{"formula": "Cu2AuIn", "sg": "P4/mmm", "xc": "PET-OMat-S (machine-learned potential)", "stiffness matrix element C44 [GPa]": 48.71, "ν (Hill average)": 0.375, "v_L (polycrystal) [km s⁻¹]": 3.583, "speed of sound (shear waves, polycrystal) [km s⁻¹]": 1.603, "Θ_D (elastic) [K]": 214.5}